Crystal & Case & Functional & Remark & ¹¹⁵In quadrupolar coupling constant C_Q [MHz] & ηQ \\
\hline
non-crystalline InGaZnO4 formed by cooling at 270 kelvin per picosecond & In atom (bonded to 5 O; 2.19 Å from the defect) at an O vacancy (charge +2; the missing O was bonded to 1 In, 2 Ga and 1 Zn; nearest metals Ga at 2.1 Å, In at 2.2 Å, Ga at 2.3 Å, Zn at 2.4 Å and Ga at 3.6 Å) & r2SCAN meta-GGA & such values missed their lab check, which had only other elements; a learned potential made the glass & -252 & 0.66 \\